We ran HSE06 on V_O–2F complex near the interface of a-HfO2 on a-SiO2 (1.2 Å into the a-HfO2 from interface 1) (remark: one site in one model; a nearby site is lower; a lower state of another sort isn't counted; a lower structure may be missing; includes a wider rearrangement of the stack; not checked against measurements) and found that its interstitial-F binding energy (positive if bound) relative to 2 separate F_i 4.7 Å into amorphous HfO2, Fermi energy at the a-HfO2 VBM is -3.13 eV and its E_bind (>0 if bound) with respect to 2 separate F_i at 4.7 Å inside a-HfO2, EF at the a-HfO2 mid-gap is 2.50 eV.